Simulation summary

Fe6In2B [P-62m] by HSE → energy of formation 0.06 eV per atom